First-principles data

We ran DFT (PBE) on SmB5P (P4mm) and found that its formation energy is -0.1 eV atom⁻¹.
When CoNi3SiGe3 (Pm) is calculated with DFT (PBE), the density of states within about 0.2 eV of the Fermi energy is 0.299 states/eV per atom.
We ran BLYP on Y2PCl2F (Pmmm) and found that its density of states within about 0.2 eV of the Fermi energy is 0.234 states/eV per atom.
We ran r2SCAN meta-GGA on SrCeO3 (P3m1) (-2% equibiaxial strain in (0001)) (remark: doubtful) and found that its mh* (harmonic average over directions) is 3.935 m_e.
We ran SevenNet-0 (machine-learned potential) on Al3Sb2As (P3m1) and found that its formation energy is -0.3 eV atom⁻¹.
We ran SevenNet-0 (machine-learned potential) on ordered Sn0.75Ge0.25O2 (Cmmm) and found that its average volume per atom is 12 Å^3/atom.
When AgInW2O8 (P2) is calculated with PET-OMAD-S+D3(BJ) (machine-learned potential), the incompressibility is 138 GPa.
When C2Si (P3m1) (-1.2% equibiaxial strain in (0001)) is calculated with Tersoff (force field), the min. optical phonon freq. at Γ (imag. as negative) is 279.8 cm^-1.
When Ga2Al3BAs6 (P3m1) (shear strain of +1.5% between the [11-20] and [1-100] directions) is calculated with DFT (PBE), the strain energy is 0.472 meV/atom and the shear component of the stress tensor is 0.518 GPa.
When YSc2AlN4 (P2/m) is calculated with DFT (PBE), the calculated smallest valence-to-conduction band gap at the same k-point is 0.269 eV.
We ran GFN1-xTB (tight binding) on ordered Ga0.5Al0.5As (P3m1) (-0.8% equibiaxial strain in (0001)) and found that its average volume per atom is 23 Å^3/atom.
When Fe2Ti2O7 (C2/m) is calculated with r2SCAN meta-GGA, the magnetic moment is 0.0 μB/atom.